Computed values

At the rev-vdW-DF2 level, CaLaPd5P2 (P4/mmm, tetragonal) shows a mean density of states in a window of roughly ±0.4 eV centred on EF of 0.263 states/eV per atom.

At the DFT-r2SCAN level, Bi substituting for Ta in rock-salt TaC (Fm-3m) (1 in 27) shows a mean density of states in a window of roughly ±0.4 eV centred on EF of 0.260 states/eV per atom.

At the DFT-HSE06 level, a neutral Ni vacancy (V(Ni)) (next to 4 Ge and 8 Ni) in TiNi6Ge (P4/mmm, tetragonal) (periodic cell with 32 atoms) shows a mean density of states in a window of roughly ±0.4 eV centred on EF of 0.275 states/eV per atom.

According to DFT-r2SCAN, a substitutional Bi impurity at the Sb site (Bi(Sb)) in Ti6CSb (R-3, rhombohedral) (1 of 4 replaced) has a mean density of states in a window of roughly ±0.4 eV centred on EF of 0.723 states/eV per atom.

At the optPBE-vdW level, Ca3Sc2HfAs6 (C2/m, monoclinic) shows a mean density of states in a window of roughly ±0.4 eV centred on EF of 0.457 states/eV per atom.

According to DFT-PBEsol, a substitutional As impurity at the Ge site (As(Ge)) (site 1 of 3) in SnGe7 (R3, rhombohedral) (1 of 28 replaced) has a mean density of states in a window of roughly ±0.4 eV centred on EF of 0.282 states/eV per atom.

According to DFT-r2SCAN, Pt3TeSSe4 (P3, trigonal) has a mean density of states in a window of roughly ±0.4 eV centred on EF of 0.230 states/eV per atom.

At the r²SCAN+rVV10 level, Mo2VSnS8 (P3m1, trigonal) shows a mean density of states in a window of roughly ±0.4 eV centred on EF of 0.137 states/eV per atom, a spin polarisation of the electronic states near the Fermi level of -7.64 % and a largest atomic spin magnetic moment of 1.073 Bohr magnetons.

At the DFT-PBEsol level, CrIrPt2 (P4/mmm) shows a mean density of states in a window of roughly ±0.4 eV centred on EF of 1.014 states/eV per atom, a spin polarisation of the electronic states near the Fermi level of 51.72 % and a largest atomic spin magnetic moment of 2.382 Bohr magnetons.

According to HSE12, Mg4IrPtAl2 (P-6m2) has a mean density of states in a window of roughly ±0.4 eV centred on EF of 0.377 states/eV per atom.

At the DFT-r2SCAN level, FePtPd2Ni12 (Pmm2, orthorhombic) shows a mean density of states in a window of roughly ±0.4 eV centred on EF of 1.150 states/eV per atom, a spin polarisation of the electronic states near the Fermi level of -74.62 % and a largest atomic spin magnetic moment of 3.232 Bohr magnetons.

At the r²SCAN+D3(BJ) level, Li2OsCl6 (R-3) (remark: doubtful: the run may have ended in a false, metastable or unconverged electronic or spin state) shows a mean density of states in a window of roughly ±0.4 eV centred on EF of 0.347 states/eV per atom.

According to DFT-PBEsol, neutral Pd on the Hf site (Pd(Hf)) in Hf2Pt9Pd (P4/mmm, tetragonal) (periodic cell with 24 atoms) (remark: doubtful) has a mean density of states in a window of roughly ±0.4 eV centred on EF of 1.004 states/eV per atom.

At the rev-vdW-DF2 level, a substitutional Sc impurity at the Ta site (Sc(Ta)) (next to 3 S and 3 Se) in Hf2Ta2SSe7 (P3m1, trigonal) (1 of 6 replaced) shows a mean density of states in a window of roughly ±0.4 eV centred on EF of 0.329 states/eV per atom.

According to PBEsol+SOC, a substitutional Ta impurity at the Mo site (Ta(Mo)) in α-MoB2 (P6/mmm, hexagonal) (1 of 8 replaced) has a mean density of states in a window of roughly ±0.4 eV centred on EF of 0.474 states/eV per atom.

At the DFT-r2SCAN level, CaMgTi4O8 (Amm2) (remark: doubtful: the average over energy may be far from the value at the Fermi level itself, and can even change the other way) shows a mean density of states in a window of roughly ±0.4 eV centred on EF of 0.424 states/eV per atom.

At the DFT-r2SCAN level, La2Sc (Immm, orthorhombic) shows a mean density of states in a window of roughly ±0.4 eV centred on EF of 1.522 states/eV per atom.

At the optB88-vdW level, Hf5Ta2C7 (P-1, triclinic) shows a mean density of states in a window of roughly ±0.4 eV centred on EF of 0.204 states/eV per atom.

At the r²SCAN+rVV10 level, P substituting for Te (site 1 of 2) in Sc4SiTe3 (I4/mmm) (1 in 15) shows a mean density of states in a window of roughly ±0.4 eV centred on EF of 0.419 states/eV per atom.

At the BEEF-vdW level, a substitutional N impurity at the Se site (N(Se)) (site 2 of 3) in Y6AsSe5 (C2/m, monoclinic) (1 of 15 replaced) shows a mean density of states in a window of roughly ±0.4 eV centred on EF of 0.427 states/eV per atom.

According to DFT-HSE06, a neutral Nb vacancy (next to 12 Nb and 2 W) in Nb5W (Cmmm) (24-atom cell) has a mean density of states in a window of roughly ±0.4 eV centred on EF of 0.994 states/eV per atom.

According to BEEF-vdW, BaPdSiGe2 (Fmm2, orthorhombic) has a mean density of states in a window of roughly ±0.4 eV centred on EF of 0.380 states/eV per atom.

According to OFR2, a substitutional Au impurity at the Cu site (Au(Cu)) in CuAl2O4 (I4_1/amd, tetragonal) (1 of 4 replaced) has a mean density of states in a window of roughly ±0.4 eV centred on EF of 0.458 states/eV per atom, a spin polarisation of the electronic states near the Fermi level of -66.54 %, a total spin magnetic moment of the cell of 3.986 Bohr magnetons and a largest atomic spin magnetic moment of 0.662 Bohr magnetons.

At the DFT-r2SCAN level, neutral Nb on the As site (Nb(As)) in Nb5SiAs2 (C2/c, monoclinic) (periodic cell with 32 atoms) shows a mean density of states in a window of roughly ±0.4 eV centred on EF of 0.531 states/eV per atom.